Calculated properties

ScBiSbInO6 [R3] by PBEsol -> static dielectric constant κ 21.3